Computed values

transition-state theory on optB88-vdW//r²SCAN+rVV10 (no better than guessing on published processes) predicts that the initial uptake of tetrakis(ethylmethylamido)hafnium with no inhibitor on bare C54-TiSi2(001) versus amorphous SiO2 with 4.1 OH per nm² (precursor at 10 Pa) (remark: r2SCAN+rVV10 missed its lab check on sticking probabilities; first steps on ideal surfaces, not a film's selectivity; one patch of a glass that a learned potential made; the slab has a lower form; this approach missed its lab check on selectivity; uptake on SiO2 may be too high; uptake on TiSi2(001) may be too high) has a base-10 logarithm of the TiSi2(001)-to-SiO2 uptake rate ratio at 150 °C of 0.0, a base-10 logarithm of the TiSi2(001)-to-SiO2 uptake rate ratio at 250 °C of 0.0 and a base-10 logarithm of the TiSi2(001)-to-SiO2 uptake rate ratio at 350 °C of 0.0.